Computed values

At the rev-vdW-DF2//r2SCAN+rVV10 level, the reaction O-H* + Hf(MeCp)2Me(OMe) → O-Hf(MeCp)2Me* + MeOH (Hf(MeCp)2Me(OMe) = methoxo(methyl)bis(methylcyclopentadienyl)hafnium) at a full inhibitor layer of acetic acid (bound by AcOH + OH* → C2H3O2* + H2O; 3.4 per nm²), less one molecule per cell, on amorphous SiO<sub>2</sub> surface bearing 4.1 OH groups per nm² (lateral cell area: 1.45 nm²) (remark: not checked against measurements; one patch of a glass that a learned potential made; the slab has a lower form) shows a transition-state energy (relative to the separated reactants) of -0.07 eV, an activation barrier (from the adsorbed state) of 0.91 eV, a shift of the transition-state energy by the inhibitor (inhibited less uninhibited surface, each at its best site) of 0.66 eV, a reaction energy (from the separated reactants to the adsorbed products) of -0.25 eV and a reaction energy (from the separated reactants to the separated products) of -0.40 eV.